Task: estimate the rev-vdW-DF2 result for the elementary step BH3* + Cl* ⟶ BH2* + HCl* on Cl-precovered Rh(211) at 5.6 Cl per nm² (periodic surface cell of 1.07 square nanometres) (remark: the layer rearranges into a higher form than its reference, and a lower one may exist).
Answer: stretched B-H bond length in the TS geometry (bond breaking) 2.29 Å, H–Cl distance in the transition state, forming bond 1.39 Å, rigid-slab imaginary frequency at the first-order saddle point, given as a positive number 102 cm^-1, total net Bader charge of the adsorbed species in the TS geometry 0.15 e and change in forward activation energy on including zero-point energy -0.02 eV